First-principles data

DFT-r2SCAN gives a neutral germanium-site vacancy in a sheet of GST124 (28-atom cell) a thickness t measured between outermost atomic centres of 11.03 angstrom, an average outward breathing displacement of the defect's nearest neighbours of -0.146 angstrom and a maximum atomic displacement in the host lattice of 0.258 angstrom. DFT-r2SCAN gives a neutral tellurium-site vacancy in a sheet of germanium telluride (36-atom cell) a thickness t measured between outermost atomic centres of 4.894 angstrom, an average outward breathing displacement of the defect's nearest neighbours of 0.051 angstrom and a maximum atomic displacement in the host lattice of 0.142 angstrom.